DFT-PBEsol gives germanium on the antimony site in EuCuSb (space group P6_3/mmc) (1 out of 8) a lattice parameter a of 4.405 angstrom, a length of lattice vector c of 8.157 angstrom, an average bond length at the dopant site (3 nearest neighbors) of 2.420 angstrom and a per-atom volume change ΔV/V0 of -1.534 %.
PET-OMAD-S (machine-learned potential) gives ScZrRuIr (space group F-43m) a mean atomic volume of 16.6 Å³/atom.